Calculated properties

Crystal & Case & Functional & Remark & Result \\
\hline
surface reaction SiH2I2(ads) → SiH2I(ads) + I(ads) on Co/Si-terminated CoSi(100) initially covered with CH2CHCH2 at 3.4 per nm² & 1.17 nm² cell & harmonic transition-state theory on RPBE//rev-vdW-DF2 & the layer rearranges into a higher form than its reference, and a lower one may exist; it may split as it lands; the barrier may be too high, as the path starts above the reactants' lowest state; the reactant is unbound in this method, so this means little & base-10 logarithm of the forward reaction rate constant in s⁻¹ at 200 °C 5.2; base-10 logarithm of the forward reaction rate constant in s⁻¹ at 300 °C 6.5; base-10 logarithm of the forward reaction rate constant in s⁻¹ at 400 °C 7.4 \\
reaction Rh(CH2CHCH2)(CO)2* → Rh(CH2CHCH2)(CO)* + CO* on Al/Rh-terminated RhAl(110) precovered with 4.0 C2H5 per nm² & 1.01 nm² cell & harmonic transition-state theory on optB88-vdW//rev-vdW-DF2 & the same calculation in rev-vdW-DF2 missed its lab check on clean surfaces' barriers; the layer rearranges into a higher form than its reference, and a lower one may exist; may be too fast, as any rise to the separated fragments isn't counted & base-10 logarithm of the forward reaction rate constant in s⁻¹ at 200 °C 11.5; base-10 logarithm of the forward reaction rate constant in s⁻¹ at 300 °C 11.7; base-10 logarithm of the forward reaction rate constant in s⁻¹ at 400 °C 11.9 \\
the reaction SiFI3* → SiI3* + F* on Si-terminated hexagonal MoSi2(10-11) & - & harmonic transition-state theory on RPBE//rev-vdW-DF2 & the reactant is unbound in this method, so this means little & base-10 logarithm of the forward reaction rate constant in s⁻¹ at 200 °C 1.1; base-10 logarithm of the forward reaction rate constant in s⁻¹ at 300 °C 3.1; base-10 logarithm of the forward reaction rate constant in s⁻¹ at 400 °C 4.5 \\
reaction CNH2* → NH2* + C* on Al-terminated D023-ZrAl3(110) & - & harmonic transition-state theory on r²SCAN+rVV10//rev-vdW-DF2 & the same calculation in rev-vdW-DF2 missed its lab check on barriers & base-10 logarithm of the forward reaction rate constant in s⁻¹ at 200 °C 7.0; base-10 logarithm of the forward reaction rate constant in s⁻¹ at 300 °C 8.0; base-10 logarithm of the forward reaction rate constant in s⁻¹ at 400 °C 8.8; common logarithm of the rate constant of the back reaction in s⁻¹ per site, at 300 °C and unit coverages -3.9 \\
the reaction SiH2I2* → SiHI2* + H* on Si-terminated C54-TiSi2(111) precovered with 8.8 Br per nm² & 1.36 nm² cell & harmonic transition-state theory on r²SCAN+rVV10//rev-vdW-DF2 & the same calculation in rev-vdW-DF2 missed its lab check on clean surfaces' barriers; the surface itself rearranges; the layer rearranges into a lower form than its reference; the layer has a lower arrangement that the search missed; the barrier may be too high, as the path starts above the reactants' lowest state; counts from the reactant's rearranged layer; the top may be too high, as its layer is in a higher form than the reactant's; the search may have missed a lower arrangement of the layer; may include a further rebuilding of the surface; the layer is metastable & base-10 logarithm of the forward reaction rate constant in s⁻¹ at 200 °C -10.3; base-10 logarithm of the forward reaction rate constant in s⁻¹ at 300 °C -6.3; base-10 logarithm of the forward reaction rate constant in s⁻¹ at 400 °C -3.4 \\
reaction Ti(CH3)Cp2* → TiCp2* + CH3* on Si/Ti-terminated Ti5Si3(0001) & - & harmonic transition-state theory on rev-vdW-DF2 & this method missed its lab check on barriers; the program warned about an electronic state; an adsorbate's ring lies on the surface, and has nearly left its metal & base-10 logarithm of the forward reaction rate constant in s⁻¹ at 200 °C 7.0; base-10 logarithm of the forward reaction rate constant in s⁻¹ at 300 °C 8.1; base-10 logarithm of the forward reaction rate constant in s⁻¹ at 400 °C 8.9 \\
Al(CH3CH(CH2)CH3)3* → Al(CH3CH(CH2)CH3)2* + CH3CH(CH2)CH3* on Al/Sc-terminated Al3Sc(111) with 3.4 N(CH3)2 nm⁻² preadsorbed & 2.03 nm² cell & harmonic transition-state theory on RPBE//rev-vdW-DF2 & the layer rearranges into a higher form than its reference, and a lower one may exist; the barrier may be far too high, as the top wasn't joined to the reactant; getting through the layer probably has a higher barrier; no saddle, as the path falls straight to the products; may be too fast, as any rise to the separated fragments isn't counted; the reactant is unbound in this method, so this means little & base-10 logarithm of the forward reaction rate constant in s⁻¹ at 200 °C -21.7; base-10 logarithm of the forward reaction rate constant in s⁻¹ at 300 °C -16.2; base-10 logarithm of the forward reaction rate constant in s⁻¹ at 400 °C -12.3 \\
the reaction Rh(EtCp)(chd)* + O* → Rh(EtCp)* + cyclo[CH(O)CHCH2CH2CHCH]* on Rh(100) & chd: 1,3-cyclohexadiene & harmonic transition-state theory on RPBE//rev-vdW-DF2 & the path may rise further; only an estimate, as no saddle converged & common logarithm of the rate constant of the forward reaction in s⁻¹ per site, at 200 °C and unit coverages 1.8; common logarithm of the rate constant of the forward reaction in s⁻¹ per site, at 300 °C and unit coverages 3.7; common logarithm of the rate constant of the forward reaction in s⁻¹ per site, at 400 °C and unit coverages 5.0; common logarithm of the rate constant of the back reaction in s⁻¹ per site, at 300 °C and unit coverages -8.4 \\
the reaction SiH2SiH2* → 2 SiH2* on Si-terminated Mo3Si(110) precovered with 5.9 O per nm² & 1.35 nm² cell & harmonic transition-state theory on rev-vdW-DF2 & this method missed its lab check on clean surfaces' barriers; an adsorbate has partly split; the saddle has no imaginary mode on a rigid slab; the layer rearranges into a higher form than its reference, and a lower one may exist & base-10 logarithm of the forward reaction rate constant in s⁻¹ at 200 °C 9.0; base-10 logarithm of the forward reaction rate constant in s⁻¹ at 300 °C 9.6; base-10 logarithm of the forward reaction rate constant in s⁻¹ at 400 °C 10.1 \\
the reaction cyclo[C(CF3)CHC(CF3)OSiO]* → SiOC(CF3)(CHC(CF3)(O))* on Cu(111) & - & harmonic transition-state theory on optB88-vdW//rev-vdW-DF2 & the same calculation in rev-vdW-DF2 missed its lab check on barriers; only an estimate, as no saddle converged & base-10 logarithm of the forward reaction rate constant in s⁻¹ at 200 °C 3.0; base-10 logarithm of the forward reaction rate constant in s⁻¹ at 300 °C 4.7; base-10 logarithm of the forward reaction rate constant in s⁻¹ at 400 °C 6.0; log10(k_rev/s⁻¹) at 300 °C 13.1 \\
dissociation of adsorbed N2H4 into 2 adsorbed NH2 on Ru(0001) at a F precoverage of 11.8 nm⁻² & 1.02 nm² cell & harmonic transition-state theory on r²SCAN+rVV10//rev-vdW-DF2 & the same calculation in rev-vdW-DF2 missed its lab check on clean surfaces' barriers & base-10 logarithm of the forward reaction rate constant in s⁻¹ at 200 °C -3.6; base-10 logarithm of the forward reaction rate constant in s⁻¹ at 300 °C -0.5; base-10 logarithm of the forward reaction rate constant in s⁻¹ at 400 °C 1.6; common logarithm of the rate constant of the back reaction in s⁻¹ per site, at 300 °C and unit coverages -0.8 \\
MoO2F2(a) → MoO2F(a) + F(a) on the Mo(110) surface with a preadsorbed zinc density of 14.3 atoms/nm² & 1.12 nm² cell & harmonic transition-state theory on rev-vdW-DF2 & this method missed its lab check on clean surfaces' barriers; may be too fast, as any rise to the separated fragments isn't counted & base-10 logarithm of the forward reaction rate constant in s⁻¹ at 200 °C 7.7; base-10 logarithm of the forward reaction rate constant in s⁻¹ at 300 °C 8.8; base-10 logarithm of the forward reaction rate constant in s⁻¹ at 400 °C 9.5; log₁₀ of the surface reaction probability per collision from the gas phase at 300 °C -0.1 \\